Computed values

Calculations on trigonal LiGeCN3 in P3m1 with r²SCAN yield an average volume per atom of 10.9 Å3/atom.

Calculations on tetragonal OsZr2 in I4/mcm with r²SCAN yield a theoretical density of 10.05 g/cm³, a formation energy ΔEcp relative to the most competing phases of 21 meV atom⁻¹, a cohesive energy of the solid of 6.90 eV per atom and a N(EF) of 0.73 per eV per atom.

With r2SCAN+rVV10, we obtain for orthorhombic Na3PO2S2 in Pca21 a net magnetic moment μ of 0.00 μB/atom.

Calculations on shandite-type In2Ni3Se2 (compare: mixture) with PBE against the same mixture yield a formation energy from competing phases (GGA-PBE) of -14 meV atom⁻¹.

Calculations on monoclinic NaRbSiO3 in P21 with r2SCAN, of the electrons alone, at long wavelengths yield a refractive index of 1.590 and a double refraction of 0.016.

Calculations on orthorhombic Ni3Cs2S4 in Fddd with r²SCAN yield a net magnetic moment μ of 0.00 μB/atom.

With HSE06, we obtain for Cs2Al2As2O7 in P-3m1 an average volume per atom of 19.2 Å3/atom.

With r2SCAN+D4, we obtain for rhombohedral ZrNF in R-3m an E_f of -2.76 eV per atom.